First-principles data

crystal & symmetry & case & theory & remark & result \\
\hline
monoclinic C$_{6}$Br$_{6}$ & P2$_{1}$/c, monoclinic & +1.5% isotropic strain within the (100) plane & CHGNet 0.3.0+D3(BJ) (machine-learned potential) & doubtful: it relaxed to a cell whose proportions differ from the given one's by over 8% & volume per atom 20.7 A^3/atom \\
trigonal Zr$_{3}$S$_{3}$Se$_{2}$Te & P3m1, trigonal & +1.6% isotropic strain within the (0001) plane & GFN1-xTB (tight binding) & - & calculated band-gap energy 0.00 eV \\
AuGaGeSe4 & I-4 & - & GAM & - & calculated band-gap energy 0.64 eV \\
monoclinic C$_{2}$H$_{9}$N$_{4}$O$_{4}$P & Cc, monoclinic & - & HSE06+D3(BJ) & doubtful & average electron effective mass 2.96 m_0 \\
orthorhombic Pt$_{5}$Ag$_{3}$ & Amm2, orthorhombic & - & r²SCAN & - & volume per atom 15.9 A^3/atom \\
CaIrAlO6 & P-31c & - & MS2 & doubtful: it includes the strain energy of another functional's geometry & E$_{f}$ -1.89 eV/atom \\
rhombohedral MgTiO$_{3}$ & R32, rhombohedral & ordered, space group R32, 75% unlike pairs & rigid-ion Morse (force field) & - & energy relative to the R-3 ordering with 25% unlike pairs 7.098 meV atom⁻¹ \\
monoclinic InCrO$_{2}$ & C2/m, monoclinic & -0.75% isotropic strain within the (010) plane & r²SCAN & - & cell length a 5.112 Å; b-axis length 3.015 Å; c-axis lattice parameter 6.705 Å; density 6.599 g/cm^3; mean nearest-neighbour distance 2.054 Å; shortest In–X distance (X in the first shell) 2.235 Å \\
monoclinic Au$_{4}$In$_{3}$Sb & P2/c, monoclinic & - & MACE-MPA-0 (machine-learned potential) & - & highest Γ-point phonon frequency of the simulation cell 133.6 cm-1 \\
ScInAl2N4 & Cmmm & at 6 GPa & r²SCAN+rVV10 & - & calculated band-gap energy 2.74 eV \\
triclinic C$_{2}$INO & P-1, triclinic & - & MGGAC & - & average electron effective mass 2.36 m_0 \\
phi-AgIn$_{2}$ & - & - & DFT-LDA & - & electronic DOS in a window of about ±0.2 eV centered on the Fermi energy 0.413 states/eV per atom \\